Computed values

compound  space group  functional  shear modulus (Hill average) [GPa]  Young's modulus (Hill average) [GPa]  Poisson's ratio (Hill average)  longitudinal speed of sound in a polycrystal [km/s]  transverse speed of sound in a polycrystal [km/s]  elastic Debye temperature [K]
Y₂Fe₃CoGe₄  C222  MACE-MPA-0 (machine-learned potential)  52.66  137.2  0.303  5.067  2.695  356.4
UPd₂Si₂  I4/mmm  PET-OMat-S (machine-learned potential)  60.42  157.9  0.307  4.674  2.467  319.6
Au₂Ag₃  Immm  EAM (force field)  34.31  94.36  0.375  3.475  1.554  203.9
Pb₂ZnSn₃S₆  C2/m  PET-MAD-S 1.6 (machine-learned potential)  16.88  43.77  0.297  3.177  1.708  195.2